DFT results

compound & space group & functional & net magnetic moment μ [μB per atom] \\
\hline
TiV7 & Im-3m & r²SCAN & 0.00 \\
monoclinic LiScC$_2$N$_4$ & C2/m & HSE & 0.00 \\
Li3Ti4NiPt3In3Sn & Cm & r2SCAN+rVV10 & 0.00 \\
RuBr2 & P-3m1 & rev-vdW-DF2 & 0.00 \\
monoclinic RhAuAg$_2$S$_4$ & P2/m & HSE & 0.00 \\
NaNbO3 & R3c & r2SCAN+rVV10 & 0.00 \\
orthorhombic Pd$_2$Se$_3$ & Pmmn & r2SCAN+rVV10 & 0.00 \\
trigonal Zr$_7$Ni$_6$S$_{14}$ & P3 & r²SCAN & 0.00 \\